First-principles data

Within ωB97X-D3(BJ), gaseous RhOCl3 is found to have a dipole moment μ of 0.66 D.

Within DLPNO-CCSD(T)/CBS//B3LYP-D4 plus ωB97M-V/SMD solvation, the cleavage of the Si–N bond of the silicon nitride cluster model Si(NH$_{2}$)$_{2}$F-NH$_{2}$ by HF in aqueous solution (explicit solvation by 3 further H2O, 1 mol dm⁻³ etchant, by an associative mechanism) (remark: this method missed its lab check; ωB97M-V's Si-N barriers are far below those from measured etch rates) is found to have a ΔG‡(25 °C, largest rise from reactants or any earlier minimum) of 25.4 kJ/mol and a common logarithm of the transition-state theory (TST) rate per bond per second in 1 molar etchant at 25 °C of 8.3.

anatase TiO2 with 2 La for Ti and 1 Mo for Ti in 8 formula units (lowest arrangement found, stress-free, space group P1) was studied in r²SCAN+rVV10 (remark: not checked against measurements; the anatase cell is probably only metastable; the anatase cell is partly reconstructed), where its average distance from Ti to its bonded neighbors equals 1.925 Å, its minimum Ti bond distance d$_{min}$ equals 1.795 Å, its ECN of Ti equals 5.3, its maximum displacement d$_{max}$ of Ti from its ideal site equals 0.85 Å, its average distance from La to its bonded neighbors equals 2.426 Å and its minimum La bond distance d$_{min}$ equals 2.282 Å.

Within PBE0-D3(BJ), the gas-phase reaction AlCl2(NHiPr) → AlHCl2 + HN=CMe2 (remark: not checked against measurements; the saddle lies below the separated products) is found to have a ΔH‡ (298 K), one step of 120.4 kJ/mol and a one-step activation entropy at 298 K and 1 bar of -8 J/(mol K).

Within r²SCAN-D4//ωB97X-D3(BJ), the gas-phase dissociative ionization e⁻ + TaCl2(OEt) → TaCl(OEt) + Cl⁺ + 2 e⁻ (remark: not checked against measurements; a ground state's spin is unsure) is found to have an E$_{th}$ (thermochemical, 0 K) of 17.85 eV.

the reaction AlH2(Me-amd)* → AlH2* + Me-amd* on Al/Sc-terminated Al3Sc(111) (Me-amd: N,N'-dimethylacetamidinate) was studied in harmonic transition-state theory on rev-vdW-DF2 (remark: this method missed its lab check on barriers; DFT didn't follow the whole path), where its log₁₀ of the forward rate constant k$_{f}$ (s⁻¹) at 200 °C equals 11.1, its log₁₀ of the forward rate constant k$_{f}$ (s⁻¹) at 300 °C equals 11.8, its log₁₀ of the forward rate constant k$_{f}$ (s⁻¹) at 400 °C equals 12.3, its log10 of the backward rate constant in site⁻¹ s⁻¹ at 300 °C and unit coverages equals 7.1 and its reactive sticking coefficient at 300 °C (log10) equals 0.0.

N-doped 180° (010) domain wall (N on the O site) in the polar orthorhombic Pca2_1 phase of ZrO$_{2}$ (locally Pbca boundary, tetragonal motif reversed, polar layers not offset, defect with charge -1 at (0.25, 0.75, 0.25) in the paraelectric parent cell, O site in 3-fold coordination, 54 Å² of boundary per defect, boundary motion via O ions crossing the metal-atom plane) was studied in r²SCAN+rVV10 (remark: not checked against measurements), where its barrier to domain-wall motion in the defect-free reference, same wall area equals 0.656 eV.

a Si dangling bond backed by two C and one N near the nitrided SiO$_{2}$/4H-SiC(11-20) interface (0.6 Å into the 4H-SiC from interface 2, total charge 0, reaction: Si-H + HF → Si-F + H2) was studied in HISS + transition-state theory with a kT/h prefactor (remark: one path at one site in one model; not checked against measurements), where its base-10 logarithm of the zero-point-corrected forward rate in s⁻¹ at 125 °C equals -4.8, its base-10 logarithm of the zero-point-corrected forward rate in s⁻¹ at 400 °C equals 2.6, its log10 k$_{r}$ (s⁻¹, ZPE-corrected, T = 125 °C) equals -13.8 and its log10 k$_{r}$ (s⁻¹, ZPE-corrected, T = 400 °C) equals -2.6.

Within optB88-vdW//rev-vdW-DF2, Al(CH$_{3}$)$_{2}$Cl on Al-terminated RuAl(100) (remark: the same calculation in rev-vdW-DF2 missed its lab check on binding energies) is found to have a Gibbs free energy change on adsorption (harmonic) at 200 °C and 10 Pa of -0.34 eV, a Gibbs free energy change on adsorption (harmonic) at 300 °C and 10 Pa of -0.05 eV and a Gibbs free energy change on adsorption (harmonic) at 400 °C and 10 Pa of 0.23 eV.

A surface O atom (bonded to Si; accepting an H bond from N, accepting an H bond from O; level with the adsorbate-free surface's top heavy atom) beside reacted Zr(NEtMe)4 (turned into C12H34N4Zr (with H2 from the slab, on O)) on α-cristobalite SiO2(101) with 4.9 single silanols per nm² (coverage 0.61 per nm²) was studied in r²SCAN+rVV10 (remark: other products may be lower), where its bonded O–Si distance equals 1.57 Å, its d(H···A) of the H-bond accepted from O equals 1.71 Å and its d(H···A) of the H-bond accepted from N equals 1.70 Å.

Within r²SCAN + transition-state theory with a kT/h prefactor, a near-interface Si dangling bond with three Si back-bonds at Al$_{2}$O$_{3}$/Si(001) (0.9 Å into the Si from interface 1, the upper (001) face of Si against Al2O3, total charge 0, reaction: Si• + H2O → Si-OH + H) (remark: one path at one site in one model; the bonds that change differ from those named; the released atom ends up bonded, not free; not checked against measurements) is found to have a log10 k$_{r}$ (s⁻¹, ZPE-corrected, T = 125 °C) of -10.1 and a log10 k$_{r}$ (s⁻¹, ZPE-corrected, T = 400 °C) of -0.5.

Within r²SCAN+rVV10, polar orthorhombic (Pca21) Hf0.5Zr0.5O2 with Ba on 3.12% of the cation sites and compensating vacancies on 1.56% of the O sites ((111) film at -1% biaxial strain, one quasi-random Zr16Hf15BaO63 cell) (remark: not checked against measurements) is found to have a mean static relative permittivity at constant strain of 22.6, a through-thickness static dielectric constant at fixed strain of 23.3, a ⟨ε$_{∞}$⟩ of 4.89, a static dielectric constant for E ∥ a (long axis), clamped cell of 19.9, a κ along b (static, fixed strain) of 23.4 and a static dielectric constant along the polar c axis at fixed strain of 24.4.

Within ωB97M-V/C-PCM//B3LYP-D4 with no outer waters, [In(H$_{2}$O)$_{6}$]^3+ + C$_{4}$H$_{5}$NO$_{4}$^2- = [In(C$_{4}$H$_{5}$NO$_{4}$)(H$_{2}$O)$_{3}$]^+ + 3 H$_{2}$O (aqueous) (ligand, in any protonation state: L-aspartate) (remark: the same calculation in ωB97M-V/SMD missed its lab check) is found to have a log₁₀ K$_{bind}$ (25 °C) of 42.8.

the reaction Cu(CF3C(O)CC(CF3)O)(vtms)* → Cu(vtms)* + CF3C(O)CC(CF3)O* on Cu(111) (vtms: vinyltrimethylsilane, SiC5H12) was studied in optB88-vdW//rev-vdW-DF2 (remark: this method puts whole depositions too far uphill), where its reaction energy E$_{rxn}$, non-interacting separate adsorbates equals 0.27 eV.

a polar o-phase (Pca21) Hf$_{0.5}$Zr$_{0.5}$O$_{2}$ (011) film with 4 layers of metal ions and vacuum on both sides (spontaneous polarization along c, Hf/Zr/Hf/Zr plane sequence, 3 H$_{2}$O/37 Å² adsorbed on each face, 1 H⁺/37 Å² shifted from the + face to the − face) was studied in r²SCAN+rVV10 (remark: the same calculation in HSE06 missed its lab check; sensitive to the arrangement of H; the k-mesh can miss a band edge), where its bulk-referenced IP on the positive side of the polarization equals 6.87 eV and its ionization energy (IE) from the bulk VBM at the face with negative polarization charge equals 6.04 eV.

Within HSE06 on r²SCAN geometries, an O atom (bonded to 1 In and 2 Ga; to 2 In and 2 Ga without the defect; 2.79 Å from the defect) at an O vacancy holding two H (charge 0; as two H on metals; the missing O was bonded to 1 In, 1 Ga and 2 Zn; nearest metals Zn at 2.0 Å, Zn at 2.0 Å, Ga at 2.5 Å, In at 2.8 Å and Zn at 3.1 Å) in amorphous In-Ga-Zn-O (In:Ga:Zn = 2:1:2) (remark: such values missed their lab check; a learned potential made the glass; includes a lasting rearrangement of the glass) is found to have a ¹⁷O QCC (C_Q) of 5.10 MHz.

Within r²SCAN+rVV10, the band of the Hf-O stretch of O bonded to Hf and three In (mixed with the skeletal bend at In bonded to six O; one mode per cell) at the reacting site after the step O-H* + HfCl4 → O-HfCl3* + HCl on hydroxylated bixbyite In2O3(111), with 3.4 bridging OH per nm² (1.8 nm² cell) (remark: such values missed their lab check in r2SCAN+rVV10; the product may have lower forms) is found to have a harm. freq. of 694 cm⁻¹ and a harmonic vibrational frequency upon H-to-D isotopic substitution of 703 cm⁻¹.

Within binary-encounter-Bethe (BEB) theory on Hartree-Fock orbitals with an ωB97M-V threshold, gaseous Ga(MeCp)Me2 (name: dimethyl(methylcyclopentadienyl)gallium) (remark: not checked against measurements) is found to have a maximum total electron ionization cross section σ$_{max}$ of 22.5 Å² and an E(σ$_{max}$) for electron-impact ionization of 73 eV.

A Ga atom (neighbours O at 1.81, 1.84, 1.85 and 1.94 Å; nearest metal Zn at 2.93 Å) in low-density amorphous structure of InGaZnO$_{4}$ at 5.24 grams per cubic centimetre (quenched structure 7, no defects) was studied in LAK ΔSCF on r²SCAN geometries (remark: not checked against measurements; a learned potential made the glass), where its Ga 2p core-level binding energy shift relative to the Ga average in the defect-free film equals 0.07 eV.

LiPt3B (P-62m) (r2SCAN structure) was studied in HSE06 + Boltzmann transport with a constant mean free path (remark: not checked against measurements), where its transverse orbital magnetoresistance Δρ/ρ at Bλ = 100 T nm (averaged over three axes) equals 2.1 %, its transverse orbital magnetoresistance Δρ/ρ at Bλ = 1000 T nm (averaged over three axes) equals 57 %, its longitudinal orbital magnetoresistance Δρ/ρ at Bℓ = 100 T nm, averaged over three axes equals 1.1 % and its longitudinal orbital magnetoresistance Δρ/ρ at Bℓ = 1000 T nm, averaged over three axes equals 25 %.

Within rev-vdW-DF2, a 5-atom Ru cluster on monolayer WS2 (lowest form found, unreacted with the surface) (remark: the same calculation in r2SCAN+rVV10 missed its lab check) is found to have an energy gain per atom on clustering of isolated adatoms (positive if clustering is favourable) of 1.49 eV, a dissociation energy for loss of one atom as an isolated adatom of 1.97 eV, an E$_{form}$ per atom (vs. bulk metal) of 2.80 eV and a cohesive energy per atom of the adsorbed cluster, including its bonding to the surface, vs. free atoms (positive = bound) of 4.36 eV.

Within r²SCAN on r²SCAN+rVV10 geometries, reacted trisilylamine (split into H8NSi3 (on Co) and H (on Co)) on bare Co(0001) (coverage 1.19 per nm²) (remark: other products may be lower) is found to have a work function (WF) of the surface with the adsorbed species of 4.45 eV.

An O atom (bonded to 4 Al at 1.87 to 2.25 Å; 3.1 Å into the amorphous Al2O3 from the interface) in a stack of a-Al$_{2}$O$_{3}$ on monolayer MoS$_{2}$ was studied in HSE06 ΔSCF on HSE06+D3(BJ) geometries (remark: atoms' shifts narrowly missed their lab check; one small model of the interface), where its core-level shift (CLS) of O 1s from its mean binding energy at interior sites of the amorphous Al$_{2}$O$_{3}$ equals -0.50 eV.

dissociation of adsorbed CH$_{3}$N into CH$_{3}$* and N* on Si-terminated t-WSi$_{2}$(112) (tetragonal) was studied in rev-vdW-DF2 (remark: this method missed its lab check), where its activation energy (E$_{a}$) relative to the adsorbed reactant state equals 1.97 eV.